DFT results

At the r2SCAN+rVV10 level, Cs₂Mg(CO₃)₂ in #166 shows a magnetic moment of 0.00 μ_B/atom.
In the lab, MnTe (P63/mmc) shows a cohesive energy of 585 kJ/mol (heats of formation). In the lab, MnTe (hexagonal, P63/mmc) shows a density of 6 g/cm³ (298 K). At the r2SCAN+rVV10 level, MnTe in #216 shows a ρ_calc of 4.91 g/cm^3 and a cohesive energy of 3.52 eV atom⁻¹.
According to DFT-r2SCAN, MgPdTe in #216 has a ρ_calc of 6.67 g/cm^3, a cohesive energy of 3.44 eV atom⁻¹ and a Fermi-level density of states of 0.03 per eV per atom.
At the r2SCAN+U level, La₂CoTcO₆ in #14 shows a ΔHf of -2.78 eV atom⁻¹.